First-principles data

Task: estimate the DD-PBE0 on HSE06 geometries result for Al on Si's site next to B on Si's site in 3C-SiC (space group F-43m) (3C polytype, charge -1, spin 1/2, about Cs symmetry, nucleus: B with 4 C at 1.69 to 1.86 Å, part of the defect, 1.69 Å from the atom with the most spin).
Answer: isotropic hyperfine parameter a for ¹¹B -17.4 MHz, ¹¹B anisotropic hyperfine constant b (A∥ = a + 2b) 2.23 MHz, boron-11 quadrupole coupling constant (QCC) 1.04 MHz and N↑ − N↓ in the atom's Voronoi cell 0.011 electrons

Q: What does rev-vdW-DF2 give for CH3CC adsorbed on the mixed aluminum/rhodium-terminated (110) face of RhAl already covered with 4.9 AlCl species per square nanometer (surface cell area 1.01 nm²)?
A: The net Bader charge of the adsorbate is -0.65 e, the adsorbate-induced work function change is -0.43 eV and the highest harmonic wavenumber of the adsorbate is 3004 1/cm.

Q: What does PBEsol ΔSCF on r2SCAN+rVV10 geometries give for a surface Mo atom (bonded to 10 Mo, and to 3 C and Co of the adsorbate; 0.5 Å above the adsorbate-free surface's top heavy atom) beside intact adsorbed dicobalt hexacarbonyl tert-butylacetylene on pristine Mo(110) (surface coverage 0.65 nm⁻²) (remark: its lab check passed, but had no case like this; partly dissociated, with a bond stretched by over 18%)?
A: The Mo 3d5/2 core-level binding energy relative to EF (calibrated against one experimental peak) is 227.92 eV and the Mo 3d5/2 core-level shift with respect to the substrate line is 0.02 eV.

Task: estimate the r2SCAN+rVV10 result for the Wulff shape of antipolar orthorhombic (Pbca) HfO2 (long axis a, with water at a chemical potential of -1.0 eV from a free molecule's energy at 0 K, built from the faces (001), (010), (011), (100), (201), (210), (211)) (remark: not checked against measurements).
Answer: (211) surface area fraction 27 %, (100) surface area fraction 8 %, (001) surface area fraction 6 %, (010) surface area fraction 5 %, (011) surface area fraction 15 % and (201) surface area fraction 11 %

Task: estimate the r2SCAN+rVV10//rev-vdW-DF2 result for the reaction AlBr* + H* → Al* + HBr* on Al-terminated D023-ZrAl3(110) (remark: the same calculation in rev-vdW-DF2 missed its lab check; the path's real top is probably higher; only an estimate, as no saddle converged).
Answer: reaction barrier referenced to the separately adsorbed reactants 1.81 eV

Task: estimate the HSE06 result for Pd on the Ga site in gallium phosphide (charge 0, spin 3/2, about Td symmetry, nucleus: Ga with 4 P at 2.36 Å, 6.67 Å from the atom with the most spin, mean of 12 alike) (remark: the ground state is unsure).
Answer: N↑ − N↓ in the atom's Voronoi cell -0.001 electrons and integrated p spin density inside the atomic PAW sphere -0.001 electrons

Q: What does RPBE//rev-vdW-DF2 give for the MoOBr adsorbate on a Mo/Si-terminated (110) slab of tetragonal MoSi2 (remark: the same calculation in rev-vdW-DF2 missed its lab check)?
A: The adsorption energy E_ads (negative = bound) is -4.14 eV and the E_form using solid Mo and HBr, H2O and H2 gases as references is -1.47 eV.

Task: estimate the LAK on r2SCAN geometries result for an In atom (bonded to 6 O; 3.61 Å from the defect) at interstitial H (charge -1; as H on metal; nearest metals Ga at 1.7 Å, Zn at 1.9 Å, Zn at 2.6 Å, Ga at 3.1 Å and Ga at 3.3 Å) in amorphous indium gallium zinc oxide with an atomic ratio of In:Ga:Zn = 1:4:1 (remark: such values missed their lab check, which had only other elements; a learned potential made the glass; usually not the lowest form at this charge).
Answer: ¹¹⁵In NMR quadrupolar coupling parameter C_Q -222 MHz

Task: estimate the ωB97M-V/SMD//B3LYP-D4 result for the aqueous cleavage of the Mo-O bond of MoO2(OH)-OMoO2OH (a cluster model of MoO3) by HF with H3O⁺ (3 further explicit waters, etchant at 1 mol/L, its parts already together, a path on which the metal first binds the new group) (remark: this method missed its lab check; rough, as its top isn't a saddle; the metal has fewer neighbors than in many solids, so may react far more easily than its film; the metal may hold too few waters; ωB97M-V's barriers on metals are below measured ones; forms with a further bridge, which can be much lower, were left out).
Answer: activation free energy at 25 °C (largest rise from the reactants or any earlier minimum) 33.5 kJ mol⁻¹ and log₁₀(k_TST/s⁻¹) per bond (25 °C, [preassociated etchant] = 1 M) 6.9

Q: What does HSE06 give for La on the Al site paired with Si on the Al site in corundum (alumina) (charge 0, spin 1/2, about C1 symmetry, nucleus: O with 1 Si at 1.72 Å and 3 Al at 1.92 to 2.09 Å, 1.72 Å from the atom with the most spin) (remark: this charge is never the stable one)?
A: The ¹⁷O Fermi contact term is -65.0 MHz, the ¹⁷O anisotropic HFCC A_aniso (A∥ = A_iso + 2A_aniso) is -6.70 MHz, the N↑ − N↓ in the atom's Voronoi cell is 0.041 electrons, the s-orbital spin population in the atom's PAW sphere is 0.007 electrons and the integrated p spin density inside the atomic PAW sphere is 0.027 electrons.

Q: What does HSE06 give for Zn_Hf near the a-HfO2/a-InGa3Zn2O8 interface (distance to interface 2 = 2.5 Å, in a-HfO2, O coordination number 6) (remark: one site in one model)?
A: The total spin magnetization in charge state +2 is 0.00 μ_B, the nearest-neighbour distance of the Zn atom (Zn–O), q = +2 is 1.928 angstrom and the IAO charge of the Zn atom, charge state +2 is 1.52 e.

Task: estimate the ωB97X-D3(BJ) result for the vapor-phase conversion of RuF5 and Al(C2H5)3 into Ru(C2H5)F4 and Al(C2H5)2F by exchange of ligands.
Answer: internuclear separation of the reacting Ru–F bond in the first reactant 1.83 angstrom, first-reactant Mayer bond order for the Ru–F bond that undergoes reaction 0.89, q_Hirshfeld(Ru) in the first reactant 1.02 e, r(Al-C) for the reacting bond of reactant 2 1.96 angstrom, MBO of the reacting Al–C bond in reactant 2 1.03 and Hirshfeld charge at the Al center of the second reactant 0.57 e

Q: What does rev-vdW-DF2 give for an ordered monolayer of the carboxylic acid C12H24O3 (R-COOH → RCOO* + H*, R = 11-hydroxyundecyl, H* on a surface anion) on bare anatase TiO2(101) (2.58 molecules per nm², 1 per cell) (remark: not checked against measurements)?
A: The average reaction energy per adsorbate (uncoated surface and gas as reference, negative = favourable) is -2.19 eV and the energy change per unit area on reaction of the gas with the uncoated surface (negative if energy is released) is -5.7 eV/nm².

Q: What does HSE06 give for substitutional C at the Si site near the interface between SiO2 and the polar faces of 4H-SiC (1.3 Å into the amorphous SiO2 from interface 1, the Si face, (0001), of 4H-SiC against SiO2, at a site bonded to 4 O, Fermi level at the VBM of 4H-SiC, against graphite and Si) (remark: one site in one model; not checked against measurements)?
A: The formation energy of the 0 charge state is 6.04 eV.

Task: estimate the r2SCAN result for Janus monolayer TaOClBr of NbOI2 type with Cl on top and Br on the bottom (structure relaxed starting from a polar configuration) (remark: the same calculation in r2SCAN+rVV10 missed its lab check; it has no polar well).
Answer: metal off-centring along the M–O chain axis 0.000 angstrom

Task: estimate the RPBE result for H diffusion along the coincidence interface of Ru(0001) with β-Si3N4(0001) (matched at 25:3 surface cells, rotated by 30°, Si3N4 strained by 2.6% and 2.6%) (remark: the same calculation in r2SCAN missed its lab check; an idealized interface).
Answer: energy change on segregation from the lowest-energy site in bulk Ru (negative if energetically favourable) -0.63 eV

Task: estimate the binary-encounter-Bethe (BEB) theory on G0W0 levels//ωB97X-D3(BJ) result for gaseous RuH2(PF3)2 (name: dihydridobis(trifluorophosphine)ruthenium) (remark: not checked against measurements).
Answer: total electron-impact ionization cross section at 70 eV 18.5 Å², total electron-impact ionization cross section at 100 eV 19.1 Å², total electron-impact ionization cross section at 200 eV 16.6 Å², total electron-impact ionization cross section at 500 eV 10.6 Å² and total electron-impact ionization cross section at 1000 eV 6.62 Å²

Task: estimate the RPBE//rev-vdW-DF2 result for CH3CH2OH(a) → CH3CH2O(a) + H(a) on Ru(0001) precovered with 1.3 2,3-dimethylbutadiene/nm² (1.59 nm² cell, dmbd: 2,3-dimethylbutadiene).
Answer: reverse barrier height, Eb,rev, from products at infinite separation on the surface 1.32 eV

Task: estimate the r2SCAN+rVV10 result for a free-standing (-111) film of 6 cation layers cut from monoclinic (P21/c) HfO2 (bare, doped with 2 Y for Hf and 1 O vacancy per 44 Å² cell, dopants in the middle layers) (remark: not checked against measurements).
Answer: average ECN of Y 6.4, mean Y–ligand bond length 2.262 angstrom, average net Bader charge per Y atom 2.24 e, nearest-neighbor Y–Y distance 3.54 angstrom, shortest Y–V_O distance 1.94 angstrom and average change in host bond vectors far from the dopant sites 0.06 angstrom

Q: What does optB88-vdW//rev-vdW-DF2 give for the reaction SiClN(C(CH3)(NCH3))(CH3)* → Me-amd* + SiCl* on Sc/Si-terminated ScSi(010) (axes c < a < b) (Me-amd: N,N'-dimethylacetamidinate) (remark: the same calculation in rev-vdW-DF2 missed its lab check; the barrier may be far too high, as the path may not begin at the reactant's lowest pose)?
A: The Ea from the adsorbed reactant is 0.61 eV.

Q: What does HISS give for a Si dangling bond bonded to two O atoms and one Si atom near the interface between SiO2 and Si(110) (1.4 Å into the amorphous SiO2 from interface 1, total charge 0, reaction: Si-Cl + H2O → Si-OH + HCl) (remark: one path at one site in one model; a higher saddle may be missing; not checked against measurements)?
A: The ΔE‡ (forward) is 1.21 eV and the ETS − EFS is 1.22 eV.

Task: estimate the LAK on r2SCAN geometries result for an O atom (bonded to 2 In, 1 Ga and 1 Zn; 2.89 Å from the defect) at an O vacancy holding one H (charge +1; as H on metal; the missing O was bonded to 2 In and 2 Zn; nearest metals Zn at 2.0 Å, In at 2.1 Å, In at 2.4 Å, Zn at 2.5 Å and Zn at 3.5 Å) in amorphous indium gallium zinc oxide with an atomic ratio of In:Ga:Zn = 2:1:3 (remark: such values missed their lab check; a learned potential made the glass).
Answer: ¹⁷O QCC (C_Q) 1.69 MHz

Q: What does r2SCAN give for Si on Hf's site near the interface of HfO2 on Si(001) (interface no. 2, lower (001) face of Si/amorphous HfO2, 6.2 Å from the interface into the HfO2, site coordinated by 6 O) (remark: one site in one model; shallow levels aren't counted; includes a wider rearrangement of the stack)?
A: The most stable charge state over the full Si bandgap is 0.00 e.

Q: What does LAK with a full core hole on r2SCAN geometries give for an O atom (neighbours Ga at 1.83 Å (which has 4 O), Ga at 2.01 Å (5 O), Ga at 2.10 Å (5 O); 2.22 Å from the defect) at an O vacancy (charge +2; the missing O was bonded to 3 Ga; nearest metals Ga at 1.8 Å, Ga at 2.5 Å, Ga at 2.5 Å, Ga at 2.5 Å and Ga at 3.1 Å) in non-crystalline Ga2O3 (spectral broadening 1 eV, measured ZnO peak used as the energy calibration standard) (remark: not checked against measurements; a learned potential made the glass; includes a lasting rearrangement of the glass)?
A: The cross section at the 1st of 4 maxima in the O K-edge NEXAFS spectrum is 1.03 Mb, the oxygen K-edge photoabsorption cross section at peak 2 of 4 is 1.03 Mb, the O K-edge absorption cross section at the 3rd of 4 peaks is 0.78 Mb and the peak absorption cross section σ_peak at the oxygen K edge (4th peak out of 4) is 0.36 Mb.

Q: What does rev-vdW-DF2//r2SCAN+rVV10 give for the reaction GaMe3 → GaMe2* + Me* (dissociative adsorption) on bare siloxane-terminated α-quartz SiO2(0001) (1.44 nm² supercell) (remark: not checked against measurements)?
A: The adsorption energy E_ads of the reactant (negative = exothermic) is -0.44 eV.

Q: What does HSE06 on r2SCAN+rVV10 geometries give for Sr-doped monoclinic Hf0.5Zr0.5O2 (P21/c) with Sr on 3.12% of cation sites and charge-compensating vacancies on 1.56% of O sites (epitaxially strained to the (001) plane of the polar phase at 0% biaxial strain, in its own lowest-energy orientation, single Zr16Hf15SrO63 SQS) (remark: not checked against measurements)?
A: The ΔE_HOMO relative to the polar Pca2_1 film, aligned at the anions is -0.03 eV and the conduction-band offset relative to the polar Pca21 film (anion-aligned) is 0.17 eV.

Task: estimate the r2SCAN result for an O atom (bonded to 3 Ga; 3.53 Å from the defect) at an O vacancy (charge +2; the missing O was bonded to 3 Ga; nearest metals Ga at 1.8 Å, Ga at 2.3 Å, Ga at 2.4 Å, Ga at 2.5 Å and In at 3.5 Å) in amorphous indium-gallium oxide (1:5 In:Ga) (remark: such values missed their lab check; a learned potential made the glass).
Answer: ¹⁷O QCC (C_Q) 5.22 MHz and asymmetry parameter of the nuclear quadrupole interaction 0.30

Task: estimate the HSE06 result for La on the Zr site paired with Ta on the Zr site in m-zirconia (charge-state-specific ground-state geometry) (remark: not checked against measurements).
Answer: lowest principal value of the force dipole tensor at defect charge q = 0 (positive when it dilates the crystal) 8.0 eV, intermediate principal elastic dipole component, charge 0 (sign convention: positive = expansive) 13.8 eV and P1 in the 0 charge state (elastic dipole principal values ordered P1 ≥ P2 ≥ P3, positive for dilatation of the crystal) 17.1 eV

Q: What does r2SCAN+rVV10//rev-vdW-DF2 give for SiH2CH3 on Si-terminated CoSi2(111) with 6.3 preadsorbed CH2CHCH2 per nm² (surface cell area 1.12 nm²) (remark: the same calculation in rev-vdW-DF2 missed its lab check on clean surfaces; the surface itself rearranges; the layer rearranges into a higher form than its reference, and a lower one may exist; the search may have missed a lower arrangement of the layer)?
A: The formation energy relative to CH4(g), SiH4(g) and H2(g) is 0.80 eV and the coverage-induced change in adsorption energy from the clean surface (positive if weaker) is 1.55 eV.

Q: What does r2SCAN+rVV10+SOC give for Zr on Mo's site beside O on S's site in free-standing monolayer 2H-MoS2 (remark: such values missed their lab check)?
A: The (1-/2-) level relative to the valence band maximum is 1.75 eV, the (1-/2-) level's depth below the conduction band minimum is -0.02 eV and the ε(-1/-2) vs. vacuum is -4.37 eV.

Q: What does PBEsol on r2SCAN+rVV10 geometries give for an orthorhombic (Pca2_1) ZrO2(001) ferroelectric capacitor with Mo(110) electrodes at zero bias (8 cation planes, bcc Mo electrodes strained to the film, abrupt interfaces, single domain, P relative to cubic fluorite, top interface with 1/2 O removed and 1/2 N added per outermost cation, P pointing toward the top interface) (remark: not checked against measurements)?
A: The through-thickness electric field in the film (positive along P, negative against it) is -3.5 MV/cm.

Q: What does harmonic transition-state theory on RPBE//rev-vdW-DF2 give for the reaction Ni(tmeda)Cl2* → NiCl2* + tmeda* on Ni/Si-terminated NiSi(111) precovered with 2.6 Si per nm² (1.54 nm² cell, tmeda: tetramethylethylenediamine) (remark: the saddle has no imaginary mode on a rigid slab; the surface itself rearranges; DFT didn't follow the whole path; may be too fast, as any rise to the separated fragments isn't counted; may be bound too weakly, as this method favours another spin; further bonds break past the saddle)?
A: The log10 of the reactive sticking probability at 300 °C is -8.6.